{"formula": "gas-phase reaction Zr(NMe2)4 → ZrH(NMe2)3 + MeN=CH2", "xc": "CCSD(T)//PBE0-D3(BJ)", "remark": "not checked against measurements; the saddle lies below the separated products", "enthalpy of activation at 298 K (one step) [kJ/mol]": 165.2}
{"formula": "silicon-I", "case": "Cu on a lattice site, charge +1, spin 1, about C3v symmetry, nucleus: Cu with 4 Si at 2.35 to 2.42 Å, part of the defect and with the most spin", "xc": "r2SCAN on HSE06 geometries", "remark": "transition-metal guests' couplings missed their lab check; the ground state is unsure; much of the isotropic part may be the PAW potential's error; the orbital term is left out, and may be large", "isotropic hyperfine coupling constant a_iso for ⁶³Cu [MHz]": -51.0}
{"formula": "the gas-phase reaction [ZnF2]2 → 2 ZnF2", "xc": "PBE0-D3(BJ)", "remark": "not checked against measurements", "dissociation enthalpy at 298 K [kJ/mol]": 119.0, "entropy change of the reaction at 298 K and 1 bar [J/(mol K)]": 130}
{"formula": "YAuSn", "sg": "P63mc", "case": "r2SCAN-relaxed structure", "xc": "r2SCAN + Boltzmann transport with a constant mean free path", "remark": "not checked against measurements", "transverse orbital magnetoresistance Δρ/ρ at Bλ = 100 T nm (averaged over three axes) [%]": 1.7, "transverse orbital magnetoresistance Δρ/ρ at Bλ = 1000 T nm (averaged over three axes) [%]": 100, "orbital Δρ/ρ (B ∥ I, three-axis average, Bℓ = 100 T nm) [%]": 0.29, "orbital Δρ/ρ (B ∥ I, three-axis average, Bℓ = 1000 T nm) [%]": 8.3}
{"formula": "aqueous conversion of [Ba(C2H3O2)(H2O)7]⁺ (distorted dodecahedral, singlet, ligand bound by 1 carboxyl O) to [Ba(C2H3O2)(H2O)8]⁺ (capped square antiprismatic, singlet, ligand bound by 1 carboxyl O)", "case": "balanced by liquid water; ligand, in any protonation state: acetate", "xc": "ωB97M-V/SMD//B3LYP-D4 with no outer waters", "remark": "not checked against measurements", "standard free energy change ΔG° at 25 °C [kJ/mol]": 10.1}
{"formula": "monoclinic HfO2", "sg": "P21/c", "case": "Al on Hf's site next to a vacancy of O, charge +2, spin 1/2, on the O site with 3 Hf at a mean 2.08 Å, about C1 symmetry, nucleus: Al with 5 O at 1.85 to 1.91 Å, part of the defect, 1.86 Å from the atom with the most spin", "xc": "HSE06 hybrid DFT", "aluminum-27 nuclear quadrupole coupling eQV_zz/h [MHz]": 5.60, "EFG asymmetry parameter η": 0.29, "local spin population from Voronoi analysis [electrons]": -0.010, "atomic s spin population ρ_s (PAW sphere) [electrons]": -0.003, "p-orbital spin population in the atom's PAW sphere [electrons]": -0.006, "integrated d spin density inside the atomic PAW sphere [electrons]": -0.001}
{"formula": "ordered Hf0.5Zr0.5O2", "sg": "Pc", "case": "Ar interstitial defect, ordered alloy, lowest-energy configuration along the migration path", "xc": "r2SCAN meta-GGA", "remark": "depends on the cell's size; a rival form or path lies close; not checked against measurements", "relaxation volume in charge state 0 [Å³]": 19.0}
{"formula": "reaction SiOI(g) + e⁻ → SiI(g) + O⁻(g)", "xc": "B2GP-PLYP-D3(BJ)//ωB97X-D3(BJ)", "remark": "not checked against measurements", "thermochemical threshold at 0 K [eV]": 4.27}